Computed values

ScGaP2O8 in P-4; DFT-PBE; electron effective mass m* 0.70 m_e
CdI2-type HfS2; PBE+D3(BJ); mh* (harmonic average over directions) 0.641 m_e
TlGaPAs(11-20) surface in R3m, 8.3 Å thick film; PBE+D3(BJ) (remark: doubtful: it includes the strain energy of another functional's geometry); γ_surf 0.66 J m-2
HfTiO4 in P21, (100) surface, 14.6 Å film; AM05; EA 4.84 eV
half-Heusler ZrCoBi(110) surface, 8.8 Å thick film; PET-OMat-S (machine-learned potential); γ_surf 1.36 J m-2
Co3Se4(001) surface in C2/m, 10.6 Å thick film; DFT (LDA); vacuum work function 5.03 eV
BaZrGe2 in Pmn21, (100) surface, 3.9 Å film; DFT-PBEsol; EA 2.11 eV
β-Sn in I41/amd, (100) surface, 8.9 Å film; DFT-PBE; γ_surf 0.38 J m-2 [observed: Sn (I41/amd): mean surface energy = 0.68 J/m² (polycrystal)]